{"formula": "one S atom on suspended monolayer h-BN containing a six-atom single-ring pore edged by 6 atoms, each terminated with one H", "case": "at the transition state for passing through", "xc": "r2SCAN+rVV10", "remark": "bonds of the sheet break open", "energy cost of deforming the sheet [eV]": 6.10, "net spin moment [μ_B]": 0.00}
{"formula": "gaseous GaMe2(Me-amd)", "case": "name: (N,N'-dimethylacetamidinato)dimethylgallium", "xc": "G0W0@ωB97X-D3(BJ)//ωB97X-D3(BJ)", "IE of occupied level 1, numbered from the top with degenerate levels merged [eV]": 8.0}
{"formula": "C-alloyed SrHfO3 perovskite with 1 C on the Hf sublattice per 8 formula units", "case": "stress-free, space group P1, pseudocubic axes a ≤ b ≤ c", "xc": "LDA", "remark": "not checked against measurements; includes local shifts around the defects", "mean Hf polar displacement ⟨ua⟩ [Å]": 0.035, "average polar displacement of Hf along b [Å]": 0.026, "site-averaged Hf polar displacement δc [Å]": 0.048, "ionic polarization calculated from formal charges [μC/cm²]": 24.0}
{"formula": "clean (010) face of orthorhombic NiSi (Pnma, shortest axis b)", "case": "O atom (bonded to C; O-C 1.14 Å) of intact adsorbed Ni(CO)4, coverage 0.89 per nm²", "xc": "r2SCAN ΔSCF on r2SCAN+rVV10 geometries", "remark": "its lab check passed, but had no case like this; the thin slab distorts; the surface is metastable, as it has a lower form; partly dissociated, with a bond stretched by over 18%; at best metastable, as a reacted form is lower; a charge-transfer final state, so the main line may lie higher", "EB(O 1s) (EF = 0, calibrated to one experimental line) [eV]": 533.22}
{"formula": "bare α-Al2O3 (0001) substrate", "case": "B atom (bonded to 3 H, and to O of the surface) of intact adsorbed BH3, coverage 0.73 per nm²", "xc": "PBEsol ΔSCF on r2SCAN+rVV10 geometries", "remark": "its lab check passed, but had no case like this", "B 1s core ionization energy (relative to the vacuum level of the surface with no adsorbate, calibrated using one experimental peak) [eV]": 194.90}
{"formula": "gas-phase ion-pair formation e⁻ + Ni(OH)(dmamp) → Ni(OH)⁻ + dmamp⁺ (rearranged) + e⁻", "case": "dmamp: 1-dimethylamino-2-methyl-2-propoxo", "xc": "B2GP-PLYP-D3(BJ)//ωB97X-D3(BJ)", "remark": "not checked against measurements; a ground state's spin is unsure", "reaction threshold energy from thermochemistry at 0 K [eV]": 8.41}
{"formula": "bare GaSb(110) slab", "case": "etch step HF(g) → F (on 1 Ga) + H (on 1 Sb) (HF splitting its H-F bond, starting over Ga and Sb), 1.58 nm² cell", "xc": "r2SCAN+rVV10", "difference in outward supercell dipole between the transition state and the starting surface (TS minus surface) [e Å]": -0.07, "out-of-plane dipole change per cell with the reaction products still adsorbed (relative to the surface before reaction, positive outwards) [e Å]": -0.17}
{"formula": "cleavage of the Si–N bond in the cluster model Si(OSiH3)3–NHSiH3 of silicon oxynitride by HF2⁻ and NH4⁺ in water", "case": "3 further explicit waters, etchant at 1 mol/L, its parts already together, associative path", "xc": "ωB97M-V/SMD//B3LYP-D4", "remark": "this method missed its lab check; ωB97M-V's Si-N barriers are far below those from measured etch rates", "Gibbs free energy barrier at 25 °C (largest rise from the reactants or any preceding minimum) [kJ/mol]": 51.8, "log10 of the pseudo-first-order Eyring rate constant per bond in s⁻¹ at 25 °C and 1 mol/L preassociated etchant": 3.7}